Simulation summary

compound; symmetry; case; method; result
HfAgGa2; P4/mmm; -; r2SCAN meta-GGA; "hafnium 5d occupation number per atom 3.3; Hf 5d-band center vs. E_F (occupied states) -2.43 eV; silver 4d occupation number per atom 9.7; Ag 4d-band center vs. E_F (occupied states) -5.43 eV; gallium 4s occupation number per atom 1.1; Ga 4s-band center vs. E_F (occupied states) -6.68 eV"
ZnIrTaO6; P42nm; -; r2SCAN meta-GGA; formation energy per atom -1.83 eV atom⁻¹
HfTiCSb; P-3m1; -; r2SCAN meta-GGA; DOS at the Fermi level 0.59 per eV per atom
Na2PaI8; C2/m, No. 12; -; r2SCAN+rVV10; atomic volume 44.4 Å3/atom
Cs3RuCl6; C2/m, No. 12; 99Ru Mössbauer spectroscopy; r2SCAN+rVV10; "Ru isomer shift δ (vs. Ru metal) -0.65 mm/s; Ru quadrupole coupling constant 1.43 mm/s; EFG tensor eigenvalue V_zz for Ru 18.4 ×10²¹ V/m²; quadrupole asymmetry parameter for ruthenium 0.02"
Au(H5O2)(NO3)4·H2O; C2/c, No. 15; -; r2SCAN+rVV10 shifted to the HSE06 gap; "photon energy hν at the 1 per micron onset of direct absorption 3.93 eV; theoretical offset of the absorption onset above the band gap 0.04 eV; photon energy hν at the 10 per micron onset of direct absorption 4.14 eV; coefficient of direct absorption for 589 nm light 0.00 per μm; maximum theoretical PV efficiency for a 0.5-micrometer-thick absorber (direct absorption only) 0.0 %"
Y2MgRu; Pnma, No. 62; -; r2SCAN meta-GGA; formation energy per atom -0.21 eV atom⁻¹
ZrCo6Si4; P-6m2, No. 187; -; r2SCAN meta-GGA; "logarithmic derivative of the magnetic moment with respect to volume 5.12; bulk modulus 209 GPa"
Ba2Ag3InSb4; P-4m2, No. 115; -; r2SCAN+rVV10; atomic volume 28.1 Å3/atom
Co5Ni6Pt; Cmmm, No. 65; -; r2SCAN meta-GGA; "saturation magnetisation μ_0M_s 1.25 T; spin polarization P at the Fermi energy -60 %"
keutschite (AgCu2AsS4); -; -; r2SCAN meta-GGA; electron effective mass m* 0.17 m₀
MoCo2Ru; P4/mmm; -; r2SCAN meta-GGA; "logarithmic derivative of the magnetic moment with respect to volume 3.80; bulk modulus 218 GPa"
SrLa3Co2Ti2O12; C222; -; r2SCAN+U; atomic volume 12.1 Å3/atom
Na4NiSeO6; C2; -; r2SCAN+U; "conduction-band density-of-states effective mass 0.51 m₀; electron effective density of states (Nc) at 300 K 9.2e+18 per cm³; CB1–CB2 separation within the CBM spin channel 1.06 eV; hole eff. mass 17 m₀; DOS effective mass m*_DOS (holes) 18 m₀; effective density of states in the valence band at 300 K 1.9e+21 per cm³"
Ga3VO7; R3m, No. 160; -; r2SCAN shifted to the HSE06 gap; "photon energy hν at the 1 per micron onset of direct absorption 5.02 eV; theoretical offset of the absorption onset above the band gap 0.03 eV; photon energy hν at the 10 per micron onset of direct absorption 5.10 eV; coefficient of direct absorption for 589 nm light 0.00 per μm; maximum theoretical PV efficiency for a 0.5-micrometer-thick absorber (direct absorption only) 0.0 %"
TiPdAuZn; F-43m; -; r2SCAN meta-GGA; DOS at the Fermi level 0.74 per eV per atom
ω-Hf; -; -; r2SCAN meta-GGA; 5d-projected local density of states at the Fermi level per eV per hafnium atom 0.54
C4H6O6Zn; P21/c, No. 14; -; r2SCAN+rVV10 shifted to the HSE06 gap; "zero-frequency electronic refractive index 1.72; ion-clamped dielectric constant 2.96; n(589 nm) 1.76; Δn(λ → ∞) 0.158; Δn at 589 nm 0.179; Abbe number 24"
CsAlBP2O8(OH); P21/c; -; r2SCAN meta-GGA; electron effective mass m* 0.66 m₀
Ti6CoAl2; P-62m, No. 189; -; r2SCAN meta-GGA; "minimum titanium–cobalt bond distance d_min 2.42 Å; minimum titanium–aluminum bond distance d_min 2.75 Å"
Cu2GeTe2S; Imm2; -; r2SCAN meta-GGA; "shear modulus G 26.0 GPa; modulus of elasticity in tension 68.4 GPa; ν 0.31; mass density 5.67 g/cm³; bulk modulus 61.1 GPa; universal elastic anisotropy index 0.97"
NaZnSb; P4/nmm; -; r2SCAN meta-GGA; "average QTAIM atomic volume of Na 10.4 Å3; average QTAIM atomic volume of Zn 17.1 Å3; average QTAIM atomic volume of Sb 45.1 Å3"
TbCu(SO4)(OH)3; Pnma, No. 62; -; r2SCAN meta-GGA; formation energy per atom -1.78 eV atom⁻¹
C10H14N4S2; P21/c, No. 14; -; r2SCAN+rVV10; "effective electron mass at 17° to the ab-plane normal 2.1 m₀; electron effective mass at 17° from the a axis 3.3 m₀; conduction-band effective mass along b 4.7 m₀"